{"formula": "Sc4HfRh5", "sg": "P4/mmm, #123", "xc": "DFT-r2SCAN", "DOS at E_F [per eV per atom]": 0.50}
{"formula": "Zr5Pd", "sg": "P4/mmm, #123", "xc": "DFT-r2SCAN", "DOS at E_F [per eV per atom]": 1.04}
{"formula": "Cu6Ag", "sg": "I4/mmm, #139", "xc": "DFT-r2SCAN", "DOS at E_F [per eV per atom]": 0.28}
{"formula": "LaZnGa4", "sg": "Cmcm, #63", "xc": "DFT-r2SCAN", "DOS at E_F [per eV per atom]": 0.34}
{"formula": "ScMgCu2Ga2", "sg": "P-3m1", "xc": "DFT-r2SCAN", "DOS at E_F [per eV per atom]": 0.41}
{"formula": "Hf2ZrIr2CuAl3", "sg": "Amm2, #38", "xc": "DFT-r2SCAN", "DOS at E_F [per eV per atom]": 0.26}
{"formula": "Ba2PtGe", "sg": "Amm2, #38", "xc": "DFT-r2SCAN", "DOS at E_F [per eV per atom]": 0.42}
{"formula": "Mg2NiRuGe2", "sg": "Ibam, #72", "xc": "DFT-r2SCAN", "DOS at E_F [per eV per atom]": 0.38}
{"formula": "Ti3Ni2Cu", "sg": "Cmmm", "xc": "DFT-r2SCAN", "DOS at E_F [per eV per atom]": 1.03}
{"formula": "Zr3Pd7Si4", "sg": "C2/m, #12", "xc": "DFT-r2SCAN", "DOS at E_F [per eV per atom]": 0.49}
{"formula": "Y8AuTe4Se3", "sg": "R-3m", "xc": "r2SCAN+rVV10", "DOS at E_F [per eV per atom]": 0.52}
{"formula": "NiIrO4", "sg": "Cmmm, #65", "xc": "r2SCAN+U", "DOS at E_F [per eV per atom]": 0.25}
{"formula": "TaRhB3", "sg": "Cmcm, #63", "xc": "DFT-r2SCAN", "DOS at E_F [per eV per atom]": 0.20}
{"formula": "Ni3ZnB", "sg": "P6_3/mmc, #194", "xc": "DFT-r2SCAN", "DOS at E_F [per eV per atom]": 0.55}
{"formula": "V3CrRh6", "sg": "P2_1/m, #11", "xc": "DFT-r2SCAN", "DOS at E_F [per eV per atom]": 0.66}
{"formula": "LaY2Pt", "sg": "Pnma", "xc": "DFT-r2SCAN", "DOS at E_F [per eV per atom]": 0.80}